Compound  System  Theory  Remark  Result
thermal ALD of Mo on Mo(111) from MoO2Br2, then O2  doses: 10 Pa for 2 s then 100 Pa for 10 s, with 5 s purges  a mean-field microkinetic model on rev-vdW-DF2 (worse than guessing on published processes)  this model missed its lab check; a real surface may go on oxidising; saturation is unsure, as dense layers rebuild the surface; no growth of Mo, with solid MoO2 favoured; that may be false, as this functional puts deposition too far uphill  net Mo growth per cycle (100 °C) 0.00 atoms/nm²; net Mo growth per cycle (200 °C) 0.00 atoms/nm²; net Mo growth per cycle (300 °C) 0.00 atoms/nm²; net Mo growth per cycle (400 °C) 0.00 atoms/nm²
thermal ALD of Mo5Si3 on Si-terminated Mo5Si3(110) from Mo(N(CH3)2)4, then SiH3Cl  doses: 10 Pa for 2 s then 100 Pa for 10 s, with 5 s purges  a mean-field microkinetic model on r²SCAN+rVV10//rev-vdW-DF2 (worse than guessing on published processes)  this model missed its lab check; growth from the precursor alone may be false; the model has no sink for the precursor's carbon, so any that stays limits growth; saturation is unsure, as dense layers rebuild the surface; unlimited, CVD-like growth from an endless supply of gas, off the film's composition, with solid C favoured; the precursor alone deposits more if its residues can form a compound; not yet steady  net Mo growth per cycle (400 °C) 0.34 atoms/nm²; net Si growth per cycle (400 °C) 0.69 atoms/nm²
thermal ALD of MoSi2 on Mo/Si-terminated tetragonal MoSi2(110) from Mo((CH3)3CN)2(N(CH3)2)2, then SiH2I2  doses: 10 Pa for 2 s then 100 Pa for 10 s, with 5 s purges  a mean-field microkinetic model on optB88-vdW//rev-vdW-DF2 (worse than guessing on published processes)  this model missed its lab check; growth from the precursor alone may be false; the model has no sink for the precursor's carbon, so any that stays limits growth; some by-products' volatility is assumed; saturation is unsure, as dense layers rebuild the surface; no growth of MoSi2, with solid C favoured; that may be false, as this functional puts deposition too far uphill; not yet steady  net Mo growth per cycle (300 °C) 0.0096 atoms/nm²; net Si growth per cycle (300 °C) 0.019 atoms/nm²; net Mo growth per cycle (400 °C) 0.032 atoms/nm²; net Si growth per cycle (400 °C) 0.065 atoms/nm²